{"compound": "RuIr", "space_group": "P4/mmm", "system": "(110) surface plane, 9.6 Å thick layer", "method": "DFT-LDA", "electronic DOS in a window of about ±0.2 eV centered on the Fermi energy [states/eV per atom]": 1.320}
{"compound": "PbGeCTe", "space_group": "P3m1", "method": "DFT (PBE)", "electronic DOS in a window of about ±0.2 eV centered on the Fermi energy [states/eV per atom]": 0.240, "mean Fermi velocity ⟨vF⟩ [10⁵ m/s]": 12.20}
{"compound": "PdSn", "system": "thin (010)-oriented layer, thickness t ≈ 8 Å", "method": "DFT (PBE)", "electronic DOS in a window of about ±0.2 eV centered on the Fermi energy [states/eV per atom]": 0.449}
{"compound": "AuAg", "space_group": "R-3m", "system": "(11-20) surface plane, 5.7 Å thick layer", "method": "vdW-DF", "electronic DOS in a window of about ±0.2 eV centered on the Fermi energy [states/eV per atom]": 0.308}
{"compound": "HfNbCN", "space_group": "P4/mmm", "system": "(110) surface plane, 11.2 Å thick layer", "method": "DFT (PBE)", "electronic DOS in a window of about ±0.2 eV centered on the Fermi energy [states/eV per atom]": 0.418}
{"compound": "HfWO4", "space_group": "I-4m2", "system": "(100) surface, 4.0 Å film", "method": "vdW-DF-cx", "electronic DOS in a window of about ±0.2 eV centered on the Fermi energy [states/eV per atom]": 0.548}
{"compound": "ζ-Nb4C3", "system": "(11-20) surface plane, 7.8 Å thick layer", "method": "DFT (PBEsol)", "electronic DOS in a window of about ±0.2 eV centered on the Fermi energy [states/eV per atom]": 0.620}
{"compound": "NbSSe", "space_group": "P-3m1", "method": "DFT-LDA", "electronic DOS in a window of about ±0.2 eV centered on the Fermi energy [states/eV per atom]": 0.892}
{"compound": "TiVC2", "space_group": "P4/mmm", "method": "DFT-LDA", "electronic DOS in a window of about ±0.2 eV centered on the Fermi energy [states/eV per atom]": 0.418, "mean Fermi velocity ⟨vF⟩ [10⁵ m/s]": 4.370}
{"compound": "ordered W0.5Mo0.5Si2", "space_group": "C2/m", "system": "(100) surface plane, 7.8 Å thick layer", "method": "DFT (PBE)", "electronic DOS in a window of about ±0.2 eV centered on the Fermi energy [states/eV per atom]": 0.563}
{"compound": "rhombohedral Bi", "space_group": "R-3m", "system": "(0001) surface plane, 7.8 Å thick layer", "method": "PBE+D3(BJ)", "electronic DOS in a window of about ±0.2 eV centered on the Fermi energy [states/eV per atom]": 0.126}
{"compound": "Si2CGe", "space_group": "P3m1", "system": "(11-20) surface, 5.1 Å film", "method": "DFT (PBEsol)", "electronic DOS in a window of about ±0.2 eV centered on the Fermi energy [states/eV per atom]": 0.430}
{"compound": "TiMo2", "space_group": "P21/m", "system": "(010) surface, 11.0 Å film", "method": "DFT-LDA", "electronic DOS in a window of about ±0.2 eV centered on the Fermi energy [states/eV per atom]": 1.022}
{"compound": "beta-MnB", "system": "(001) surface plane, 6.1 Å thick layer", "method": "r2SCAN meta-GGA", "electronic DOS in a window of about ±0.2 eV centered on the Fermi energy [states/eV per atom]": 0.585, "near-EF spin polarization [%]": -13.46, "largest local magnetic moment (spin contribution) [μB]": 3.259}
{"compound": "Nb", "system": "(110) film, about 9 Å thick, with W for the outermost Nb", "method": "DFT (PBE)", "electronic DOS in a window of about ±0.2 eV centered on the Fermi energy [states/eV per atom]": 0.869}
{"compound": "C40 VSi2", "system": "(0001) surface plane, 6.4 Å thick layer", "method": "DFT-LDA", "electronic DOS in a window of about ±0.2 eV centered on the Fermi energy [states/eV per atom]": 1.084, "near-EF spin polarization [%]": -3.61, "largest local magnetic moment (spin contribution) [μB]": 0.360}